Q: What does ωB97M-V//r2SCAN+rVV10 give for the reaction O-H* + RuO4 → O-RuO3(OH)* on hydroxylated m-HfO₂(1̄11) (2.3 terminal OH/nm², 2.3 bridging OH/nm²) (slab cell with a surface area of 1.31 nm²) (remark: not checked against measurements; its electronic state is in doubt; other bonds change too; the reference surface relaxed to a lower form; the surface rearranged as it relaxed)?
A: The ΔEr for forming the adsorbed products from the non-interacting reactants is -0.64 eV.